Computed values

pristine (110) face of NiAl, ordered monolayer of the thiol C7H8S (R-SH → RS* + ½ H2, R = benzyl), Γ = 4.33 molecules nm⁻², 2/cell | rev-vdW-DF2 (remark: this kind of calculation missed its lab check) | monolayer thickness (from the uncoated surface's top atom to the molecules', not counting H): 6.8 Å
Ga at the Σ5 (210)[001] symmetric tilt grain boundary in bcc Mo, substituting on the most compressed Mo site, one solute atom per 0.89 nm² | r2SCAN (remark: this method missed its lab check) | segregation energy from a substitutional site in bulk Mo (negative if bound): -0.39 eV
clean θ-TaN(0001) slab terminated in Ta, ordered monolayer of the amine C8H19N (R-NH2 → RNH2*, R = octyl), Γ = 5.38 molecules nm⁻², 2/cell | rev-vdW-DF2 (remark: not checked against measurements; the uncoated surface has a lower, rebuilt form) | reaction energy per molecule (from the uncoated surface and the gas, negative if favourable): -1.59 eV | reaction energy per area (from the uncoated surface and the gas, negative if favourable): -8.5 eV/nm²
amorphous In-Ga-O with In:Ga = 3:1, In atom (bonded to 6 O; 4.00 Å from the defect) at interstitial H (charge -1; as a hydroxyl; nearest metals In at 2.5 Å, In at 2.6 Å, In at 2.8 Å, In at 3.0 Å and In at 3.3 Å) | r2SCAN (remark: not checked against measurements; a learned potential made the glass; it may ionize in a larger cell; metals trap two of the electrons, and in HSE06 such forms are almost never as stable as charge +1; without the cell's charged background, about 0.2 eV higher per unit of positive charge; with the core hole its sign may differ) | initial-state In 1s binding-energy shift (relative to its element's mean in the defect-free film): -0.59 eV | initial-state In 1s binding-energy shift (relative to the same atom without the defect): -0.39 eV
monoclinic ZrO₂, As at the O position (As_O), on O bonded to 3 Zr at 2.09 Å on average, magnetization 0 μB per cell at charge +5 and 1 μB per cell at charge +4, not the lowest-energy form at charge +4 | HSE06 (remark: it has rearranged away from the named sites; one charge is never the lowest (negative U); such values missed their lab check) | emission width at 0 K (electron capture at charge +5): 0.47 eV
trigonal Te in P3121, interstitial K, with the pure elements as reservoirs | r2SCAN+rVV10 with HSE06 band edges (remark: an unsure finite-size correction; a lower state may be missing; not converged with the cell's size; not checked against measurements) | formation energy with Fermi level in mid gap: -0.27 eV | most stable charge with Fermi level in mid gap: 1 e
ordered AlSb₀.₇₅As₀.₂₅ in P4̄3m, B in an interstitial position (Bᵢ), chemically ordered alloy | r2SCAN+rVV10 with HSE06 band edges (remark: a lower state may be missing; a charge may not be stable; such peaks were too low in GaN) | emission peak if radiative (hole capture at charge 0): 0.53 eV
Co diffusion along the Σ17 (410)[001] symmetric tilt grain boundary in fcc Cu | RPBE (remark: the same calculation in r2SCAN missed its lab check) | segregation energy from its most stable site in bulk Cu (negative if bound): -0.01 eV
a-SiO₂ with 4.1 F/nm², etch step (*O)SiF3 + CF3(g) → *OCF3 + SiF3(g) (CF3• breaking the last Si-O back bond, from the O side; once the site has reacted with 2 HF), initial bond lengths at one Si site: Si–F 1.56, 1.57, 1.57 Å, Si–O 1.60 Å, cell area 1.45 nm² | r2SCAN+rVV10 (remark: not checked against measurements; one patch of a glass that a learned potential made; one site of one small amorphous model; the surface is metastable, as it has a lower form) | adsorption energy before reaction (negative if bound): -0.28 eV | reaction energy (from the separated reactants to the separated products): 1.38 eV
N vacancy with added Cl near the Al₂SiO₅/GaN(0001) interface, 1.5 Å into the GaN from its (0001) gallium-face interface with Al₂SiO₅ (interface 1) | r2SCAN (remark: one site in one model; the defect moves or rebonds away from this site; not checked against measurements) | binding energy (positive if bound) relative to a free Cl atom (Fermi level at the CBM of GaN): 1.29 eV
Si-O bond cleavage in Si(OH)₂F-OH by H₂PO₄⁻ in aqueous solution, 3 added explicit waters, c(etchant) = 1 mol/L, along the associative path | PBE0-D3(BJ)/SMD//B3LYP-D4 (remark: this method missed its lab check) | Gibbs energy of the reactant complex relative to the separated reactants (25 °C): -8.7 kJ/mol | Gibbs energy of the first transition state relative to the separated reactants (Si-O forms, 25 °C): 19.6 kJ/mol | Gibbs energy of the intermediate relative to the separated reactants (adduct, 25 °C): 7.3 kJ/mol | Gibbs energy of the second transition state relative to the separated reactants (Si-O breaks and H transfer, 25 °C): 26.4 kJ/mol | Gibbs energy of the product complex relative to the separated reactants (25 °C): -8.5 kJ/mol
cation–anion codoped Pca2₁ ZrO₂ (Y on 6.25% of cation sites, Cl on 3.12% of anion sites), 0 GPa, one Zr₃₀Y₂O₆₂Cl₂ quasirandom supercell, spatially uniform +P to −P switching, tetragonal pathway | r2SCAN+rVV10 (remark: not checked against measurements) | switching barrier: 68.2 meV per formula unit | energy of the reversed state relative to the start, with the dopants left in place: 4.4 meV per formula unit | spontaneous polarization (half the charge switched along c): 51.4 μC/cm²